First-principles data

We ran r²SCAN-D4//ωB97X-D3(BJ) on gaseous Mo(Me-amd)⁻ (septet, anion of: (N,N'-dimethylacetamidinato)molybdenum) (remark: a ground state's spin is unsure) and found that its electronic energy difference E(quintet) − E(septet) is 0.33 eV.

We ran PBE0-D3(BJ)//ωB97X-D3(BJ) on gaseous MnF (name: manganese monofluoride) (remark: the quintet is spin-contaminated, so the true gap may differ much) and found that its electronic energy difference E(quintet) − E(septet) is 0.67 eV.

When gaseous ReI (name: rhenium monoiodide) is calculated with B2GP-PLYP-D3(BJ)//ωB97X-D3(BJ) (remark: a ground state's spin is unsure), the electronic energy difference E(quintet) − E(septet) is 0.12 eV.